Within PBEsol on HSE06 geometries, Ag on Al's site in wurtzite AlN in P63mc (charge +1, spin 3/2, about C3v symmetry, nucleus: Al with 4 N at 1.87 to 1.89 Å, 3.17 Å from the atom with the most spin, mean of 6 alike) is found to have a ²⁷Al quadrupolar coupling constant of -2.82 MHz and a spin-up minus spin-down electron count in the atom's Voronoi cell of 0.007 electrons.
Within PBEsol on HSE06 geometries, Hf substituting for Al neighboring a H interstitial in alpha-Al2O3 in R-3c (charge -1, spin 1/2, about C1 symmetry, nucleus: Al with 6 O at 1.84 to 2.00 Å, 3.45 Å from the atom with the most spin) is found to have a ²⁷Al quadrupolar coupling constant of -5.09 MHz and a spin-up minus spin-down electron count in the atom's Voronoi cell of 0.005 electrons.
Within PBEsol on HSE06 geometries, substitutional Al neighboring a monovacancy in diamond (C) (charge -1, spin 1, about D3d symmetry, nucleus: Al with 6 C at 2.02 Å, part of the defect, 2.02 Å from the atom with the most spin) is found to have a ²⁷Al quadrupolar coupling constant of 0.56 MHz and a spin-up minus spin-down electron count in the atom's Voronoi cell of 0.069 electrons.
Within r2SCAN on HSE06 geometries, Al substituting for Ge neighboring Al substituting for Ge in rutile GeO2 (charge -1, spin 1/2, about Cs symmetry, nucleus: Al with 6 O at 1.84 to 2.01 Å, part of the defect, 2.01 Å from the atom with the most spin) is found to have a ²⁷Al quadrupolar coupling constant of -3.98 MHz and a spin-up minus spin-down electron count in the atom's Voronoi cell of -0.007 electrons.
Al substituting for Si neighboring Al substituting for Si in sinoite (Si2N2O) (charge 0, spin 1, about C1 symmetry, nucleus: Al with 1 O at 1.70 Å and 3 N at 1.81 to 1.87 Å, part of the defect, 1.87 Å from the atom with the most spin) was studied in r2SCAN on HSE06 geometries, where its ²⁷Al quadrupolar coupling constant equals 5.76 MHz and its spin-up minus spin-down electron count in the atom's Voronoi cell equals -0.005 electrons.
Within DD-PBE0 on HSE06 geometries, Al on Si's site next to Al on Si's site in 4H-SiC in P63mc (4H polytype, charge 0, spin 1, on the quasi-cubic site of Si and the quasi-cubic site of Si, about Cs symmetry, nucleus: Al with 4 C at 1.96 to 2.00 Å, part of the defect, 1.99 Å from the atom with the most spin, mean of 2 alike) (remark: the ground state is unsure; probably depends on the cell's size) is found to have a ²⁷Al quadrupolar coupling constant of 4.56 MHz and a spin-up minus spin-down electron count in the atom's Voronoi cell of 0.029 electrons.
Al substituting for Hf neighboring S substituting for O in monoclinic HfO2 (charge 0, spin 1/2, on the O site with 3 Hf at a mean 2.08 Å, about C1 symmetry, nucleus: Al with 4 O at 1.76 to 2.09 Å and 1 S at 2.25 Å, part of the defect, 2.25 Å from the atom with the most spin) was studied in PBEsol on HSE06 geometries (remark: this charge is never the stable one), where its ²⁷Al quadrupolar coupling constant equals -7.17 MHz and its spin-up minus spin-down electron count in the atom's Voronoi cell equals -0.002 electrons.